DFT results

Compound & Space group & System & Functional & Mean distance from C to 4 Hf neighbours (for the defect's C) [Å] & Net spin moment [μB] \\
\hline
HfO2 & Pca21 & C on O's site next to a vacancy of O, charge -2, at a 4-fold site of O, C1 symmetry & r²SCAN & 2.111 & 0 \\